DFT (PBE) predicts that a neutral Te vacancy (next to 1 Mo and 2 Re) in MoReS2Te2 (Imm2) (24-atom cell, from the pure elements) (remark: doubtful: it includes the strain energy of another functional's geometry) has an E_form of 2.00 eV.
DFT (PBEsol) gives a neutral Ti-on-Sr antisite in cubic SrTiO3 (Pm-3m) (40-atom cell, from the pure elements) an E_form of 5.01 eV.